Computed values

MgPb₂S₂Se in No. 139 by LDA => conduction-band effective mass 0.24 m_0
rubidium magnesium thorium selenide (Rb₂MgThSe₄) in No. 10 by r²SCAN => conduction-band effective mass 0.78 m_0